DFT results

compound & space group & system & theory & remark & result \\
\hline
ordered CdTe0.25Se0.5S0.25 (001) & I-42m & a half-occupied layer of Cd termination above 2 Se, from the bulk band edges & r2SCAN+rVV10 & - & IP 5.61 eV \\
BaZr0.75Bi0.25O3 & Pm-3m & substitutionally disordered alloy & r²SCAN & - & mean nearest-neighbour Zr–O distance 2.11 Å; mean nearest-neighbour Bi–O distance 2.20 Å \\
Ru1 Si2 Ti1 Y1 (001) & I-4m2 & a half-occupied layer of Y termination above Si & r²SCAN & - & scalar surface stress ½ Tr f (positive if tensile) 1.3 N/m \\
HfPdSb & Pnma & dilute Mn solute & r²SCAN & it replaces Pd & E_sol at the solubility limit 0.11 eV; ΔV on adding the solute -1.2 Å³ per solute atom; magnetic moment of the solute atom 3.1 μB \\
Cl8 Ge1 Y2 & C2/m & - & HSE06 & - & calculated monolayer bandgap Eg 4.01 eV \\
CaHAsO4·H2O & Pbcn & - & r2SCAN+rVV10 & - & calculated Eg^dir 4.97 eV \\
As1 Mo1 O6 Sr1 (10-10) & P312 & As termination above 2 O, from the bulk band edges & HSE06 & - & electron affinity 3.70 eV \\
Ba3 I2 S4 & C2/c & tellurium substituting for iodine, in equilibrium with the phases into which the crystal would decompose & r2SCAN+rVV10 with HSE06 band edges & - & energy of formation for net charge +1 with the electron chemical potential at the VBM 0.52 eV; energy of formation for net charge 0 with the electron chemical potential at the VBM 1.32 eV; energy of formation for net charge -1 with the electron chemical potential at the VBM 2.14 eV \\
ordered Cd0.5Zn0.5S & P-4m2 & sulfur antisite on the cadmium site & HSE06 & - & transition level ε(+/0) measured from the VBM 0.57 eV; transition level ε(+/0) measured down from the CBM 1.97 eV; transition level ε(0/2-) measured from the VBM 2.09 eV; transition level ε(0/2-) measured down from the CBM 0.45 eV \\
Bi1 O9 V3 (010) & C2221 & 2 O termination above 2 V & r²SCAN & - & shift of the outer O atoms toward the vacuum, relative to the slab midplane 0.01 Å \\
cubic Sc2O3 & Ia-3 & interstitial W & DD-RSH-CAM & further charges may be stable & transition level ε(6+/5+) measured from the VBM 1.99 eV; transition level ε(6+/5+) measured down from the CBM 5.29 eV; transition level ε(5+/4+) measured from the VBM 2.31 eV; transition level ε(5+/4+) measured down from the CBM 4.97 eV; transition level ε(4+/3+) measured from the VBM 2.84 eV; transition level ε(4+/3+) measured down from the CBM 4.45 eV \\
N6 Nb5 & P63/mcm & dilute Te dopant & r²SCAN & it replaces Nb & E_sol at the solubility limit 5.39 eV; ΔV on adding the solute 5.9 Å³ per solute atom \\